DFT results

When orthorhombic Cu5Pt3 (#65) is calculated with r²SCAN (remark: metallic, and in good metals electrons carry most of the heat), the K/G is 3.37, the longitudinal sound velocity is 4.43 km/s, the shear wave velocity is 2.04 km/s, the average sound speed v_avg is 2.30 km/s, the ΘD is 291 K and the theoretical minimum κL is 0.86 W m-1 K-1.
When tetragonal AuHfIrZn (#119) is calculated with r²SCAN, the Hf 5d projected DOS at the Fermi level (states/eV per Hf atom) is 0.18, the Ir 5d projected DOS at the Fermi level (states/eV per Ir atom) is 0.12, the Au 5d projected DOS at the Fermi level (states/eV per Au atom) is 0.073 and the Zn 3d projected DOS at the Fermi level (states/eV per Zn atom) is 0.003.